Calculated properties

Co2Ni3Si10 in I4/mmm, no. 139, Ge incorporated on the Si sublattice (GeSi) (site 1 of 3), x_Ge = 10% / HSE / density of states within about 0.4 eV of the Fermi energy 0.135 states/eV per atom
AuCu2NiZn4 in R-3m, no. 166, neutral Au on the Ni site (AuNi), 32-site supercell / r²SCAN+rVV10 / density of states within about 0.4 eV of the Fermi energy 0.263 states/eV per atom